Simulation summary

When a Se-on-O substitution in monoclinic O2Zr (P2_1/c, #14) (charge +3, spin 1/2, on the O site with 3 Zr at a mean 2.09 Å, about C1 symmetry, nucleus: Se with 2 O at 1.90 to 2.04 Å and 4 Zr at 2.58 to 3.03 Å, part of the defect and with the most spin) is calculated with HSE06 (remark: this charge is never the stable one; the isotropic part lacks core polarization; in a test radical the isotropic part was over 25% off the all-electron value), the smallest-magnitude principal value of the ⁷⁷Se hyperfine tensor is 574 MHz, the ⁷⁷Se A-tensor principal component (middle by magnitude) is 609 MHz and the selenium-77 hyperfine interaction tensor eigenvalue with the largest absolute value is 1424 MHz.